Calculated properties

Formula, Space group, Case, Theory, Remark, Result
"heavily lithium-doped ZnTe (F-43m, 1.1×10²¹ dopant atoms/cm³ on 6.25% of the zinc sites)", -, "periodically repeated neutral impurities, r2SCAN+rVV10 lattice of the pure host", r2SCAN meta-GGA, not checked against measurements, mean stress-free linear lattice strain -0.044 %; linear lattice strain per unit dopant concentration -0.40 Å3; computed strain-only band gap change ΔEg on doping 0.007 eV
the reaction CH3OH* → CH3O* + H* on Ru(0001) precovered with 2.5 acac per nm², -, "1.59 nm² cell, acac: acetylacetonate", RPBE//rev-vdW-DF2, "the reactant is unbound in this method, so this means little", Ea from the adsorbed reactant 1.18 eV
amorphous In-Ga-Zn oxide (In:Ga:Zn = 1:4:1), -, "O atom (bonded to 2 Ga and 1 Zn; 3.44 Å from the defect) at interstitial H (charge -1; as a hydroxyl; nearest metals Ga at 2.4 Å, Zn at 2.4 Å, Ga at 2.5 Å, Ga at 2.5 Å and In at 2.8 Å)", r2SCAN meta-GGA, "not checked against measurements; a learned potential made the glass; metals trap two of the electrons, and in HSE06 such forms are almost never as stable as charge +1; without the cell's charged background, about 0.2 eV higher per unit of positive charge; with the core hole its sign may differ", "initial-state chemical shift of the O 1s binding energy from its mean in the defect-free film 0.11 eV; initial-state contribution to the O 1s binding energy shift, referenced to the same atom with no defect present -0.08 eV"
unsupported ultrathin film of rutile-phase TiO2 (P42/mnm) consisting of 6 cation planes parallel to (110), -, "2 × 1 lateral supercell, no passivation, Ba_Ti ×1 and V_O ×1 per 38 Å² cell, dopants in the outermost cation plane", r²SCAN+rVV10, not checked against measurements, average ECN of Ba 7.0; mean Ba–ligand bond length 2.634 angstrom; average q_Bader(Ba) 1.60 e; minimum Ba–oxygen vacancy separation 1.38 angstrom; mean per-bond change in bond vector at large distances from the dopants 0.02 angstrom
monoclinic ZrO2, P21/c, "La on Zr's site next to Ta on Zr's site, charge +1, spin 1/2, about C1 symmetry, nucleus: Zr with 7 O at 2.03 to 2.27 Å, 2.27 Å from the atom with the most spin", PBEsol on HSE06 geometries, "a lower, rearranged state exists", ∫(ρ↑ − ρ↓) dV over the atom's Voronoi cell -0.004 electrons
amorphous In-Ga-Zn oxide (In:Ga:Zn = 2:1:3), -, "O atom (neighbours Zn at 1.90 Å (which has 2 O), Zn at 1.96 Å (4 O), Zn at 2.03 Å (5 O), Zn at 2.08 Å (4 O); 2.83 Å from the defect) at an O vacancy (charge 0; the missing O was bonded to 1 In and 2 Zn; nearest metals Zn at 1.2 Å, In at 1.8 Å, Zn at 2.5 Å, Zn at 3.3 Å and Zn at 3.3 Å), 1 eV broadening, energy scale calibrated to ZnO's measured peak", LAK with a full core hole on r²SCAN geometries, not checked against measurements; a learned potential made the glass, O K-edge XAS peak cross-section (1st of 2 peaks) 1.02 Mb; O K-edge XAS peak cross-section (peak 2 of 2) 1.09 Mb
"diamond(100)-(2×1), with one H on each dimer atom, after adsorbing 7.9 O per nm²", -, "removal of one surface atom as C(g), 1.01 nm² cell", RPBE//r²SCAN+rVV10, not checked against measurements; an upper bound, "energy of removal at the most favourable site found, using surface ligands where any are needed 9.10 eV"
4H-SiC, P63mc, "C on Si's site next to interstitial C, 4H polytype, charge -1, spin 1/2, on the quasi-cubic site of Si, about Cs symmetry, nucleus: Si with 4 C at 1.83 to 1.89 Å, 2.67 Å from the atom with the most spin, mean of 2 alike", r²SCAN on HSE06 geometries, -, ∫(ρ↑ − ρ↓) dV over the atom's Voronoi cell 0.031 electrons
wurtzite GaN, P6_3mc, "substitutional F on the N site neighboring substitutional Zn on the Ga site (FN–ZnGa), charge +1, atom: N with 3 Ga at 1.91 to 1.93 Å and 1 Zn at 1.95 Å, 1.9 Å from the defect", PBEsol ΔSCF on r²SCAN geometries, such values missed their lab check, N 1s XPS chemical shift relative to the defect-free host 0.07 eV
α-Al2O3, -, "substitutional C on the O site neighboring substitutional Ca on the Al site (CO–CaAl), charge 0, spin 1/2, about C1 symmetry, nucleus: Al with 5 O at 1.85 to 1.99 Å and 1 C at 2.14 Å, 2.14 Å from the atom with the most spin", r²SCAN on HSE06 geometries, this charge is never the stable one, ²⁷Al CQ -2.99 MHz; ∫(ρ↑ − ρ↓) dV over the atom's Voronoi cell 0.045 electrons
"2 Ni(CH2CHCH2)2 + 3 SiH2Cl2 → Ni2Si + 2 SiHCl3 + 4 CH3CHCH2 (Ni2Si solid, all other species gaseous)", -, -, r²SCAN+rVV10//rev-vdW-DF2, "this method missed its lab check, putting depositions too far uphill", "E_elec(products) − E_elec(reactants) -5.34 eV; free energy of reaction, ΔGr, at 200 °C and a partial pressure of 1 bar for each gas -5.91 eV; free energy of reaction, ΔGr, at 300 °C and a partial pressure of 1 bar for each gas -6.09 eV; free energy of reaction, ΔGr, at 400 °C and a partial pressure of 1 bar for each gas -6.26 eV"
InGaZnO4, P2/m, "substitutional Li on the Zn site neighboring substitutional N on the O site (LiZn–NO), ordered cations, at the O site with nearest neighbours 2 Ga + 2 Zn (d_avg = 2.03 Å), spin moment 1 μB in the +1 charge state and 0 μB in the 0 charge state", DD-r²SCAN, one charge is never the lowest (negative U); such values missed their lab check, "vertical PL energy, conduction band electron captured by the defect at q = +1 0.27 eV; vertical absorption energy for exciting an electron from the defect at charge 0 to the conduction band 3.35 eV; photon energy of vertical emission on hole capture at charge 0, if radiative 0.73 eV; vertical excitation energy from the VBM to the defect level, initial charge state +1 3.81 eV"
low-cristobalite SiO2(101) (single-silanol coverage: 4.9 nm⁻²), -, "band of the antisymmetric Si-O stretch of O bonded to two Si (one mode per cell) at the reacting site before the step O-SiMe3* + Sn(NMe2)4 → O-Sn(NMe2)3* + SiMe3(NMe2) (earlier: SiMe3(NMe2) binds at O-H and loses NMe2 as HNMe2), cell area 1.6 nm²", r²SCAN+rVV10, -, mean length of the bonds involved in the stretch 1.626 angstrom; bond-projected interatomic force constant in Cartesian coordinates 25.6 eV/Å²
zinc-blende GaP, -, "substitutional Ag on the Ga site (AgGa), total magnetic moment 1 μB for q = -1 and 0 μB for q = -2", HSE06 hybrid DFT, -, mass-weighted atomic displacement between the relaxed -1 and -2 charge states 1.79 amu^½ Å; largest single-atom relaxation between charge states -1 and -2 0.07 angstrom
the reaction Zr(CH3)2* → Zr(CH3)* + CH3* on Si-terminated ZrSi2(021) (axes c < a < b), -, -, rev-vdW-DF2, this method puts whole depositions too far uphill, ΔEr (each adsorbed species calculated separately) -0.70 eV
the reaction MoCp(CO)2(NO)* + O* → MoCp(CO)(NO)* + CO2* on Mo(110) precovered with 11.4 O per nm², -, 1.75 nm² cell, harmonic transition-state theory on optB88-vdW//rev-vdW-DF2, "the same calculation in rev-vdW-DF2 missed its lab check on clean surfaces' barriers; the layer rearranges into a higher form than its reference, and a lower one may exist; the layer rearranges into a lower form than its reference; the layer has a lower arrangement that the search missed; may be too fast, as any rise to the separated fragments isn't counted", "log10 of the forward rate coefficient in s⁻¹ per surface site at 200 °C, for unit coverages of the reactants -8.5; log10 of the forward rate coefficient in s⁻¹ per surface site at 300 °C, for unit coverages of the reactants -4.6; log10 of the forward rate coefficient in s⁻¹ per surface site at 400 °C, for unit coverages of the reactants -1.9"
aminated (001)-oriented monoclinic HfO2 with surface densities of 3.8 nm⁻² for bridging NH2 and 3.8 nm⁻² for bridging OH, -, "surface O atom (bonded to 2 Hf, and to C of the adsorbate; accepting an H bond from O; 0.3 Å below the adsorbate-free surface's top heavy atom) beside intact adsorbed CO2, adsorption density 0.95 nm⁻²", r²SCAN on r²SCAN+rVV10 geometries, "the surface is metastable, as it has a lower form; at best metastable, as a reacted form is lower", "Bader charge on O in the ground state -1.24 e; QTAIM charge of O in the presence of the core hole, including the hole's charge -0.75 e"
"In-Ga-Zn oxide (amorphous, 2:2:1 metal atomic ratio)", -, "O atom (of a hydroxyl; neighbours Ga at 1.83 Å (which has 4 O), In at 2.18 Å (5 O); H at 0.986 Å; 0.99 Å from the defect) at interstitial H (charge +1; as a hydroxyl; nearest metals Ga at 2.3 Å, Ga at 2.5 Å, Zn at 2.6 Å, In at 2.7 Å and Zn at 3.2 Å), spectral broadening 1 eV, measured ZnO peak used as the energy calibration standard", r²SCAN with a full core hole, not checked against measurements; a learned potential made the glass, O K-edge XAS peak cross-section (1st of 2 peaks) 0.59 Mb; O K-edge XAS peak cross-section (peak 2 of 2) 1.71 Mb
clean NiAl(110) surface, -, "ordered monolayer of the sulfonic acid C4H10O3S (R-SO3H → RSO3* + ½ H2, R = butyl), 1-molecule cell, 4.33 molecules/nm²", rev-vdW-DF2, this kind of calculation missed its lab check; such tilts were far too large, polar angle of the tail axis measured from the substrate normal 33 degrees
β-Si3N4(0001) with NH2 and NH coverages of 6.0 and 6.0 nm⁻², -, "etch step (*N)2(*NH)Si(OCH3) + HCl(g) → (*N)2SiCl(OCH3)···*NH2 (HCl adding across the Si-N back bond (to *NH)), 1.50 nm² surface cell", HSE06-D3(BJ)//r²SCAN+rVV10 with a ωB97M-V cluster correction, not checked against measurements; a proton is already shared or passed in the adsorbed state, reactant adsorption energy (negative if bound) -0.98 eV
amorphous Ru46W28N26 with one W atom replaced by Sb, -, "sample mean, one value per site", RPBE on r²SCAN geometries, not checked against measurements; a learned potential made the glass; some hops end in hardly any well; only 2 sites gave a value; sites were chosen for an easy hop of the host's atom, Em (hop into adjacent W vacancy) 1.32 eV
aqueous-phase scission of the silicon–germanium bond in Si(GeH3)(OH)2-GeH3 (a molecular model for SiGe) by the HF2⁻ ion, -, "1 extra explicit H2O, 1 M etchant, associative mechanism", LC-ωPBE-D3(BJ)/SMD//B3LYP-D4, "this method missed its lab check; with so few waters the separated reactants lie too high, so the etchant seems too reactive", "reactant-complex free energy at 25 °C, referenced to the free reactants 12.0 kJ/mol; relative Gibbs energy of TS1 (Si-F formation, 25 °C, separated reactants taken as zero) 53.5 kJ/mol; G(first intermediate, adduct) − G(separated reactants) at 25 °C 33.9 kJ/mol; relative free energy of TS2 at 25 °C (Si-Ge cleavage, separated reactants taken as zero) 64.2 kJ/mol; G(INT2) − G(separated reactants) at 25 °C (bond broken, new group on the center) 42.4 kJ/mol; Gibbs energy ΔG of transition state 3 (involving 2 hydrogen transfers) at 25 °C referenced to the reactants at infinite separation 39.1 kJ/mol"
single oxygen vacancy near the interface between (100)-oriented orthorhombic HfO2 and the amorphous SiO2 beneath it, -, "0.4 Å into the orthorhombic HfO2 from interface 2, at a site bonded to 2 Hf, Fermi level at the VBM of orthorhombic HfO2, against O2 molecules", HISS, one site in one model; not checked against measurements, E^f (q = +2) -3.80 eV; E^f (q = +1) 1.52 eV; E^f (q = 0) 6.78 eV; E^f (q = -1) 12.97 eV; E^f (q = -2) 18.96 eV
layered hexagonal (held flat) BeO with Zn on 33.3% of the cation sites, -, "stress-free, one quasi-random Be32Zn16O48 cell", HSE06 on r²SCAN+rVV10 geometries, not checked against measurements, energy relative to the wurtzite phase 236.3 meV per formula unit